First-principles data

- ordered Mg₀.₂Cd₀.₈S₀.₆Se₀.₄ [No. 8], Li_{Cd} (next to 4 Se), 1 in every 12 substituted: PBEsol energy of substitution -0.04 eV
- Sr₂Mn₂SnO₈(110) slab [No. 12], 5.2 Å thick film: HISS ionization potential 6.58 eV